Within PBE+D3(BJ), the (010) surface of CdBiO2Br (P21/m) (6.3 Å film) is found to have a calculated direct band gap of 2.987 eV.